First-principles data

crystal & space group & theory & electric field gradient V$_{zz}$ at B [×10²¹ V/m²] & asymmetry parameter η of the B EFG tensor & magnitude of e²qQ/h at the B site [MHz] & max. NQR freq. (B) [MHz] \\
\hline
orthorhombic B2 Ir2 Sm1 & Fddd & r²SCAN & 1.29 & 0.98 & 1.26 & 0.726 \\